Calculated properties

Crystal & Space group & Functional & Bulk modulus [GPa] \\
\hline
orthorhombic PbSnMo & Ima2 & PET-OMat-S (machine-learned potential) & 99 \\